According to r²SCAN+D4, ordered Pa2Se0.5S0.5 [P4/nmm] has an E_form of -0.84 eV/atom.
According to r²SCAN+rVV10, ScZrGe2 [I41md] has a volume per atom of 18.8 A^3/atom.
According to r²SCAN, Pb8Cr7OsO32 [P1] has a K_0 of 42 GPa.
At the r²SCAN level, Y3Pt [Pnma] shows a volume per atom of 28.1 A^3/atom.
According to HSE, Ba2PbHfO6 [Fm-3m] has a calculated smallest direct band-gap energy E_g,dir of 3.90 eV and a calculated band gap including spin-orbit coupling of 3.82 eV.
At the r²SCAN+rVV10 level, the (111) face of CaSn2Bi [Cmcm] (remark: perhaps lowered by a distortion) shows a surface energy per unit area of 0.62 J m⁻².
At the HSE level, Ba9Sc2Hf6O23F2 [I-4m2] shows a calculated E_g of 5.04 eV.
According to r²SCAN, Li2Mg3W5N10 [R3m] has an E_form of -0.95 eV/atom.
According to the study of doping limits (r²SCAN+rVV10, against HSE06's band edges), Hf2TeS3 [C2/m] has an E_pin(p-type) − E_VBM of -0.60 eV and an upper limit of the Fermi level under n-type doping, measured down from the CBM of -0.78 eV.
At the r²SCAN level, NaScTiO4 [Pnma] shows a volume per atom of 11.0 A^3/atom.
According to r²SCAN, the (101) face of LiSrLa3ZnSb2O12 [P1] has a surface energy per unit area of 1.17 J m⁻².
According to a learned potential, on slabs that it relaxed and DFT didn't, NaRuO3 [R-3] has a weighted surface energy ⟨γ⟩ from the Wulff construction (slabs optimised with an ML potential, not with DFT) of 0.58 J m⁻², a surface area share of the dominant form in the equilibrium morphology (slabs relaxed by ML potential, not DFT) of 32 %, a Wulff shape flatness (MLIP-relaxed slabs, no DFT relaxation) of 1.59, an elongation of the Wulff construction from slabs optimized with a machine learning interatomic potential but not with DFT of 1 and a sphericity of the equilibrium crystal shape from slabs relaxed with a machine-learning potential rather than DFT of 0.91.
At the r²SCAN+rVV10 level, Ca3GeSe3S [Pmn21] shows a total magnetic moment per atom of 0.00 μB per atom.
At the r²SCAN+U level, CuAl3O6 [Cm] shows a K_0 of 190 GPa.
According to r²SCAN+rVV10, RbTlLaYSe4 [P2/m] has a volume per atom of 30.9 A^3/atom.
At the r²SCAN level, PdCu8Sn3 [Cmcm] shows a volumetric mass density of 9.40 g/cm^3, a decomposition energy (negative if stable) of 46 meV per atom, an E_coh of 3.79 eV/atom and a DOS at the Fermi level of 0.29 per eV per atom.